According to PBEsol+DMFT, orthorhombic ordered Hf0.5Ti0.5B2 in No. 71 has a largest lasting moment of a d shell in the paramagnet of 0.034 μB, a largest instantaneous moment of a d shell of 1.546 μB and a mass enhancement of the quasiparticles of 1.064.
According to HSE06, WC-type MoC (ε_biax = +2% in the (0001) plane, all other strains zero) has a density of states within about 0.2 eV of the Fermi level of 0.165 states/eV per atom, a mean Fermi velocity of 6.155 10⁵ m/s, an energy relative to the unstrained cell of 22.87 meV/atom and a mean in-plane stress, positive in tension of 17.17 GPa.
At the PET-OMat-S (machine-learned potential) level, tetragonal Zn2FeY3 in No. 123 shows a formation energy of -0.20 eV per atom.
According to r2SCAN, tetragonal CdMgK2P2 in No. 115 (keeping the K2MgCdAs2 lattice) has a mean distance to the nearest neighbour of 2.958 Å and a mean distance from the P site to its 4 nearest neighbours of 2.708 Å.
At the PET-MAD-S 1.6 (machine-learned potential) level, tetragonal AgCs5Cl4 in No. 139 (uniaxial strain ∥ [001]: -1.6%) shows an energy relative to the unstrained cell of 1.083 meV/atom and a uniaxial stress, positive in tension of -0.514 GPa.
According to r2SCAN, monoclinic Ta6O in No. 12 (under 15 GPa pressure) has a lowest optical phonon at the zone centre (negative if imaginary) of 102.8 cm⁻¹.
According to r2SCAN, orthorhombic Hg2Mg2TeSe3 in No. 42 has a mean electron effective mass of 0.11 electron masses.
At the EAM (force field) level, W7Cu in C2/m shows a volume of 15.6 Å³ per atom.